a Ni$_2$Fe$_2$AsP(11$\bar{2}$0) slab (R$\bar{3}$m, No. 166) (5.6 Å thick) was studied in PET-OMat-S (machine-learned potential), where its surface energy equals 1.37 J/m².

The (100) surface of YSc2InN4 (I-4m2) (4.6 Å film) was studied in r2SCAN, where its calculated band gap equals 1.29 eV.

Within AM05, the (010) surface of WMo (Cmmm) (8.9 Å film) is found to have a work function of 4.72 eV.

SnGeBi$_2$Sb$_2$Te$_8$ (C2/m, No. 12) was studied in r2SCAN, where its calculated band gap equals 0.00 eV.

Within PET-OMat-S (machine-learned potential), a PdCo$_2$(001) slab (Immm, No. 71) (7.9 Å thick) is found to have a surface energy of 2.51 J/m².

Within r2SCAN, TaSiC2 (P3m1) is found to have a formation energy of -0.11 eV per atom.

Si$_5$C$_3$ (Cm, No. 8) was studied in PBEsol, where its lattice constant a equals 10.65 Å, its lattice constant b equals 3.187 Å, its lattice constant c equals 5.979 Å, its density equals 2.919 g/cm³, its mean distance to the nearest neighbour equals 1.848 Å and its β of the conventional cell equals 98.54 °.

Titanium at the hafnium position (Ti$_{Hf}$) in ZrHfC (Pmn2$_1$, No. 31) (1-in-8 replacement) was studied in r2SCAN, where its density of states within about 0.4 eV of the Fermi level equals 0.585 states/eV per atom.

Within PBE, HfZrN2 (P-6m2) is found to have a volume of 11.9 Å³ per atom.

Within LDA, a neutral aluminum vacancy defect (Vac$_{Al}$) in C15 Al$_2$Ca (periodic cell with 24 atoms) is found to have a density of states within about 0.4 eV of the Fermi level of 0.494 states/eV per atom.

Within AM05, Co$_3$ScB$_2$ (P6/mmm, No. 191) is found to have a density of states within about 0.4 eV of the Fermi level of 0.589 states/eV per atom.

Within WC, a zinc-blende Si$_{0.5}$Ge$_{0.5}$(110) slab (H-terminated 9.8 Å slab) is found to have an electron affinity of 3.32 eV.

A slab model of the (11$\bar{2}$0) surface of AlBN$_2$ (≈7-Å-thick layer with the outermost Al substituted by Sc, indices in the ordered crystal's lattice basis) was studied in PBE, where its ionization potential equals 3.25 eV.

Within LDA, a B2 AlIr(110) slab (Pm$\bar{3}$m, No. 221) (8.4 Å thick) is found to have a mean distance to the nearest neighbour of 2.531 Å, a distance between the film's outermost nuclei of 6.546 Å and a shortest distance between two atoms of 2.488 Å.

Within LDA, an InTi$_4$C$_2$Sb(11$\bar{2}$0) slab (P$\bar{6}$m2, No. 187) (8.0 Å thick) is found to have a density of states within about 0.2 eV of the Fermi level of 0.649 states/eV per atom.

Within SevenNet-l3i5 (machine-learned potential), In$_2$Ag$_9$Au (P4/mmm, No. 123) is found to have a shear modulus (Hill average) of 11.57 GPa, a Young's modulus (Hill average) of 33.19 GPa, an elastic constant C11 of 99.27 GPa, an elastic constant C12 of 76.03 GPa, an elastic constant C13 of 77.89 GPa and an elastic constant C33 of 99.68 GPa.